DFT results

RPBE//rev-vdW-DF2 gives the reaction Ru(chd)(CO)3* → Ru(chd)(CO)2* + CO* on Al-terminated RuAl(100) precovered with 16.1 H per nm² (1.61 nm² cell, chd: 1,3-cyclohexadiene) (remark: the saddle has no imaginary mode on a rigid slab; the saddle is mainly another motion than the bond's breaking) an Ea from the adsorbed reactant of 0.77 eV, an energy of the activated complex relative to the reactant in the gas phase of 0.78 eV and a ΔΔE_TS (covered − clean, each vs. gas phase) of -0.15 eV.
r2SCAN + one-dimensional multiphonon theory with HSE06 coupling gives a Sc_Al center in sapphire (aluminum(III) oxide) (net spin 0 μB at charge 0 and 1 μB at charge -1) (remark: from an extrapolated curve; such values missed their lab check badly, and real capture can be far faster) a direct MPE electron capture cross section at 300 K (initial charge 0) of 5.3e-16 cm².
PBEsol on rescaled r2SCAN geometries predicts that an added argon atom in amorphous TaN (in one cell, at the most stable site, with nearby atoms N 2.69, N 2.74, N 2.74, N 2.75, N 2.78, N 2.80, Ta 2.93, Ta 2.94, Ta 2.98, N 3.09, Ta 3.09, Ta 3.10, Ta 3.13, Ta 3.35, Ta 3.36, Ta 3.42 Å away, without zero-point energy) (remark: not checked against measurements; a most stable site has a host atom moved to another place, and a lower one may have been missed; a learned potential made the glass) has a solution energy at the most stable site per atom, from Ar gas of 3.82 eV.
LAK on r2SCAN geometries predicts that a Ga atom (bonded to 4 O; to 5 O without the defect; 3.63 Å from the defect) at an O vacancy with one H 3.3 Å away (charge -1; as H on metal; the missing O was bonded to 2 Ga and 1 Zn; the metals nearest to the vacant site are In at 1.5 Å, Ga at 1.8 Å, Zn at 2.1 Å, In at 3.2 Å and Ga at 3.3 Å) in amorphous In-Ga-Zn oxide (In:Ga:Zn = 1:2:1) (remark: such values missed their lab check; a learned potential made the glass; metals trap two of the electrons, and in HSE06 such forms are almost never as stable as charge +1) has a ⁷¹Ga quadrupole coupling constant (C_Q) of 15.9 MHz.
harmonic transition-state theory on r2SCAN+rVV10//rev-vdW-DF2 predicts that the reaction CO* → C* + O* on Al/Co-terminated CoAl(110) precovered with 6.6 AlCl per nm² (0.91 nm² cell) (remark: the same calculation in rev-vdW-DF2 missed its lab check on clean surfaces' barriers; any barrier to entering the layer is left out; the slab's lower magnetic state isn't used) has a log₁₀ of the reaction probability per gas-surface collision at 300 °C, without blocking by the layer of -1.5.
rev-vdW-DF2 predicts that solid Co(C19H29Si) (C19H29Si has SMILES CC1=C(C)C(C[Si]([c-]2cccc2)(C(C)C)C(C)C)=C1C) (molecular crystal, space group P21/c, 4 formula units per primitive cell) has an average Co-C bond distance of 2.013 angstrom, a shortest C···H contact between neighbouring molecules of 2.66 angstrom, a shortest intermolecular H···H distance of 2.15 angstrom and a shortest intermolecular C···C distance of 3.55 angstrom.
r2SCAN+rVV10 predicts that W_5/C54-TiSi₂(001) (bare) (lowest form found, unreacted with the surface) (remark: this method missed its lab check; rests on an intact structure that is metastable against reacting with the surface; the thin slab distorts; the surface is metastable, as it has a lower form) has a binding energy per atom relative to isolated adatoms (positive = bound) of 1.42 eV, an adatom detachment energy (one atom, final state an isolated adatom) of 1.59 eV, an E_form per atom (vs. bulk metal) of 1.85 eV, an Eb = (E_slab + n E_atom − E_cluster/slab)/n of 6.50 eV and a fragmentation energy into adsorbed clusters of 3 and 2 atoms of 2.56 eV.
DD-PBE0 on HSE06 geometries predicts that a Hg_Mg center in MgO (magnesium monoxide) (charge -1, spin 1/2, about Oh symmetry, nucleus: Mg with 6 O at 1.93 to 2.13 Å, 4.29 Å from the atom with the most spin, mean of 6 alike) (remark: the isotropic part lacks core polarization) has an isotropic HFCC of magnesium-25 of -6.03 MHz and an axial component b of the ²⁵Mg hyperfine tensor (A∥ = A_iso + 2b) of -0.33 MHz.
PBEsol on HSE06 geometries gives a nearest-neighbor Cl_O–Oᵢ pair in m-zirconium(IV) oxide (charge -2, spin 1/2, on the O site with 3 Zr at a mean 2.09 Å, about C1 symmetry, nucleus: Zr with 6 O at 2.11 to 2.28 Å and 1 Cl at 2.48 Å, with the most spin) (remark: hardly checked against measurements for such a metal; the orbital term is left out, and may be large; the isotropic part lacks core polarization) a ⁹¹Zr anisotropic hyperfine coupling constant b (A∥ = a + 2b) of 9.12 MHz.
RPBE gives a single Sb adatom at a close-packed step of Ir(100) (remark: not checked against measurements) an adatom adsorption energy at the lower step edge, referenced to the isolated atom (negative if bound) of -4.812 eV.
r2SCAN ΔSCF on r2SCAN+rVV10 geometries predicts that a C atom (bonded to O, and to Hf of the surface) of intact adsorbed CO on clean monoclinic HfO₂(-111) slab (coverage 0.76 per nm²) (remark: not checked against measurements; less sure, as electrons probably drifted into a level that the hole pulls down) has a chemical shift ΔEb of the carbon 1s binding energy relative to carbon bonded to oxygen in CO vapour of -2.24 eV and a final-state relaxation contribution to the C 1s chemical shift from carbon bonded to oxygen in the free CO molecule of -3.37 eV.
HSE06 ΔSCF on r2SCAN+rVV10 geometries predicts that a C atom (in C3H10AlN2O; bonded to 3 H and C; one of 2 alike) of the adsorbed product of the step N-AlMe(OiPr)* + N2H4 → N-Al(OiPr)(NHNH2)* + CH4 (earlier: AlMe2(OiPr) monomer binds at N-H and loses Me as CH4) on (10-10) surface of AlN with one NH₂ group bound to each outermost aluminum atom and one hydrogen atom to each outermost nitrogen atom (coverage 1.08 per nm²) (remark: not checked against measurements; the product may have lower forms) has a C 1s ΔBE relative to C bound to 3 H and C in gas-phase DMAI of -0.94 eV.